When decomposition of adsorbed MoO(OH) to adsorbed MoO and adsorbed OH on the Mo(321) surface is calculated with RPBE//rev-vdW-DF2 (remark: this method puts whole depositions too far uphill), the surface reaction energy ΔE, each adsorbate in its own cell is -0.57 eV. We ran r²SCAN with HSE06 band edges on Zr on Al's site in ScAl7N8 in Cm (an ordered alloy, on the 2a site with 4 N neighbours at a mean 1.91 Å, in the growth that favours it most, with chemical potentials relative to the elements of -3.32 eV for Zr and -2.23 eV for Al) (remark: the host itself is unstable; the chemical potentials are unsure; not checked against measurements) and found that its formation energy E_f of the defect with charge +1 for a Fermi level at the top of the valence band is -1.41 eV, its formation energy E_f of the defect with charge 0 for a Fermi level at the top of the valence band is 2.91 eV, its formation energy E_f of the defect with charge -1 for a Fermi level at the top of the valence band is 7.73 eV, its formation energy E_f of the defect with charge -2 for a Fermi level at the top of the valence band is 13.23 eV, its formation energy E_f of the defect with charge -3 for a Fermi level at the top of the valence band is 19.27 eV and its energy of defect formation with the Fermi level at the gap centre is 1.27 eV. We ran RPBE//r²SCAN+rVV10 on the reaction Hf(OCH3)3* + F* + CH3OH(g) → Hf(OCH3)4* + HF(g) at a top Hf atom (originally bonded to already come out onto the surface, 6.3 Å from its site, and has 6 F) on fluorinated (-111)-oriented slab of monoclinic HfO2 with 18.3 × 10¹⁴ fluorine atoms per cm² (in a rebuilt form of the surface, 1.31 nm² cell) (remark: not checked against measurements; includes a rearrangement of the surface; the surface has many rebuilt forms, and lower ones may exist; the surface is metastable, as it has a lower form) and found that its reaction energy of ligand uptake is 0.76 eV. When H2O(ads) on W(110) is calculated with rev-vdW-DF2 (remark: this method missed its lab check), the adsorption energy E_ads (negative = bound) is -0.72 eV. We ran hybrid DFT (HSE06) on polar orthorhombic (Pca21) Hf0.5Zr0.5O2 with Sn on 12.5% of the cation sites (stress-free, one quasi-random Hf14Zr14Sn4O64 cell) (remark: not checked against measurements) and found that its a is 5.296 Å, its b is 5.035 Å and its c is 5.082 Å. When Hf0.5Zr0.5O2 in the polar orthorhombic Pca2_1 structure with Al replacing 12.5% and Ge replacing 6.25% of the cations, charge-balanced by vacancies on 3.12% of the O sites (stress-free, one quasi-random Hf13Zr13Al4Ge2O62 cell, single domain, axis 1 the long one and 3 along the polarization as counted from fluorite) is calculated with DFT (PBEsol) (remark: not checked against measurements; the polar phase is strongly distorted), the d33 piezoelectric coefficient is -3.8 pm/V, the d31 piezoelectric coefficient is -6.0 pm/V, the d32 piezoelectric coefficient is -1.1 pm/V, the d15 piezoelectric coefficient is -7.7 pm/V, the d24 piezoelectric coefficient is 4.5 pm/V and the d33,f of a substrate-clamped film along the c axis is -5.54 pm/V. When Zn-doped wurtzite Al0.75Sc0.25N with 6.25% cation substitution and compensating N vacancies on 2.08% of N sites (stress-free, one quasi-random Al33Sc12Zn3N47 cell) is calculated with DFT-LDA (remark: the same calculation in HSE06 missed its lab check), the theoretical band gap Eg (counting any defect levels) is 1.8 eV. We ran ωB97M-V//ωB97X-D3(BJ) on the gas-phase dissociative ionization e⁻ + In(C5Me5)Me2 → In(C5Me5)Me⁺ + CH3 + 2 e⁻ (remark: not checked against measurements) and found that its reaction threshold energy from thermochemistry at 0 K is 7.85 eV.